Calculated properties

Ga3AlP4 (P3m1)
functional: PET-OMAD-S (machine-learned potential)
volume: 20.2 Å³ per atom